| Crystal | Space group | Case | Functional | Vibrational energy ħω of P in the fixed host (lowest of three modes) [meV] | Vibrational energy ħω of P in the fixed host (middle of three modes) [meV] | Vibrational energy ħω of P in the fixed host (highest of three modes) [meV] |
|---|---|---|---|---|---|---|
| TiAlN2 | I41/amd | interstitial P, most stable site, P takes a site of N and pushes that atom out, P next to 3 Al and 3 Ti and 2 N, host N displaced off the lattice sites | r2SCAN | 56 | 57 | 64 |